DFT results

transition-state theory with Eckart tunneling on ωB97M-V//ωB97X-D3(BJ) gives the gas-phase insertion NbH3Cp2 + SiH2 → NbH2(SiH3)Cp2 (remark: this method missed its lab check on rates; in ωB97M-V at 300 °C it's limited by collisions, so only an upper bound; overstated, as the saddle lies below the reactants; may be far slower at low pressure) a log10 k_HPL at 100 °C (k in cm³/molecule/s) of -9.4, a log10 k_HPL at 200 °C (k in cm³/molecule/s) of -9.3, a log10 k_HPL at 300 °C (k in cm³/molecule/s) of -9.3 and a log10 k_HPL at 400 °C (k in cm³/molecule/s) of -9.2.

transition-state theory with Eckart tunneling on PW6B95-D3(BJ)//ωB97X-D3(BJ) gives the gas-phase reaction SiCl(CH3)3 + Si(OSiH3)3 → Si(CH3)3 + SiCl(OSiH3)3 (second reactant: a molecular model of an E′ centre, which is a threefold Si with an unpaired electron; surface modeled: silica) (remark: not checked against measurements) a log10 k_HPL at 100 °C (k in cm³/molecule/s) of -23.8, a log10 k_HPL at 200 °C (k in cm³/molecule/s) of -22.2, a log10 k_HPL at 300 °C (k in cm³/molecule/s) of -21.1 and a log10 k_HPL at 400 °C (k in cm³/molecule/s) of -20.3.

transition-state theory with Eckart tunneling on ωB97M-V//ωB97X-D3(BJ) gives TaCl5 + HI → TaCl4I + HCl (gas-phase protonolysis) (remark: this method missed its lab check on rates) a log10 k_HPL at 100 °C (k in cm³/molecule/s) of -18.0, a log10 k_HPL at 200 °C (k in cm³/molecule/s) of -17.0, a log10 k_HPL at 300 °C (k in cm³/molecule/s) of -16.3 and a log10 k_HPL at 400 °C (k in cm³/molecule/s) of -15.7.

transition-state theory with Eckart tunneling on r2SCAN-D4//ωB97X-D3(BJ) predicts that the bimolecular gas-phase addition step H2 + MoOF4 → MoH(OH)F4 (remark: not checked against measurements; may be far slower at low pressure) has a log10 k_HPL at 100 °C (k in cm³/molecule/s) of -40.5, a log10 k_HPL at 200 °C (k in cm³/molecule/s) of -34.5, a log10 k_HPL at 300 °C (k in cm³/molecule/s) of -30.6 and a log10 k_HPL at 400 °C (k in cm³/molecule/s) of -27.7.